First-principles data

InGaZnO₄ (amorphous, low density, 4.75 g/cm³), Zn atom (bonded to 4 O; 3.99 Å from the defect) at interstitial H (charge +1; as a hydroxyl; nearest metals Ga at 2.6 Å, In at 2.8 Å, Ga at 2.9 Å, Zn at 3.0 Å and Zn at 3.4 Å)
functional: LAK on r2SCAN geometries
remark: such values missed their lab check; a learned potential made the glass
⁶⁷Zn quadrupolar coupling constant C_Q: 33.7 MHz